First-principles data

With PBEsol, we obtain for CaNbP (space group P4/nmm) (on the lattice of CaZrP) a density of states within about 0.2 eV of the Fermi level of 0.886 states/eV per atom, a Drude plasma energy (mean over directions) of 2.736 eV, a Drude plasma energy (in the basal plane) of 3.016 eV, a Drude plasma energy (along c) of 2.065 eV, a resistivity times mean free path, ρλ (mean over directions) of 18.45 10⁻¹⁶ Ω m² and a resistivity times mean free path, ρλ (in the basal plane) of 16.49 10⁻¹⁶ Ω m².
Calculations on NbWSe2Te2 (space group P3m1) with optB88-vdW+SOC yield a density of states within about 0.2 eV of the Fermi level of 0.571 states/eV per atom.
Calculations on HfOsP (space group P-62m) (on the lattice of TiOsP) with PBEsol yield a density of states within about 0.2 eV of the Fermi level of 0.547 states/eV per atom.
Calculations on YZn2Si2 (space group C2/m) (on the lattice of YAl2Si2) with PBEsol yield a density of states within about 0.2 eV of the Fermi level of 0.308 states/eV per atom, a Drude plasma energy (mean over directions) of 5.731 eV and a resistivity times mean free path, ρλ (mean over directions) of 12.79 10⁻¹⁶ Ω m².
With rVV10, we obtain for BaPdZn2Si (space group I4mm) (+1.5% shear strain between [110] and [001]) a density of states within about 0.2 eV of the Fermi level of 0.469 states/eV per atom, an energy relative to the unstrained cell of 0.459 meV/atom and a shear stress of 0.463 GPa.
With SCAN, we obtain for HfCu3S4 (space group P-43m) (on the lattice of HfAg3S4) a density of states within about 0.2 eV of the Fermi level of 1.051 states/eV per atom.
Calculations on TiW2Al2 (space group P4/mbm) with LDA yield a density of states within about 0.2 eV of the Fermi level of 0.365 states/eV per atom.
Calculations on GaAl2N2Sb (space group Cm) with SCAN yield a density of states within about 0.2 eV of the Fermi level of 0.150 states/eV per atom.
Calculations on HfNb5 (space group Cmmm) (at 7.5 GPa) with HSE06 yield a density of states within about 0.2 eV of the Fermi level of 0.991 states/eV per atom.
With r2SCAN, we obtain for VP2 (space group C2/m) (+1.6% uniaxial strain along [001]) a density of states within about 0.2 eV of the Fermi level of 0.150 states/eV per atom, an energy relative to the unstrained cell of 3.459 meV/atom and a uniaxial stress, positive in tension of 4.971 GPa.
With BEEF-vdW, we obtain for bismuth monotelluride (space group Fm-3m) (on the lattice of InTe) a density of states within about 0.2 eV of the Fermi level of 0.777 states/eV per atom and a mean Fermi velocity of 12.00 10⁵ m/s.
Calculations on WNi4 (space group I4/mmm) (on the lattice of WRh4) with LDA (VWN) yield a density of states within about 0.2 eV of the Fermi level of 1.810 states/eV per atom, a spin polarisation near the Fermi level of -50.32 % and a largest spin moment on one atom of 0.623 μB.